DFT results

Formula; Space group; System; Theory; Remark; Result
tetragonal AgIn6Bi; P4/mmm; -; MACE-MPA-0 (machine-learned potential); doubtful: it relaxed to a cell whose proportions differ from the given one's by over 8%; bulk modulus B 36 GPa
Sn2CdBi2; I4/mmm; -; hybrid DFT (HSE06); -; ΔH_f 0.22 eV atom⁻¹
orthorhombic Mg2AgF5; Cmcm; -2% biaxial strain in the (001) plane; hybrid DFT (HSE06); -; "unit-cell edge length a 3.819 angstrom; unit-cell edge length b 10.11 angstrom; lattice parameter c 10.29 angstrom; density 4.208 g/cm³; mean distance to the closest neighbouring atom 2.020 angstrom; distance from silver to the closest atom in its first coordination shell 2.405 angstrom"
hexagonal YAgSi; P-62m; -; rev-vdW-DF2; -; mean atomic volume 20.0 Å^3/atom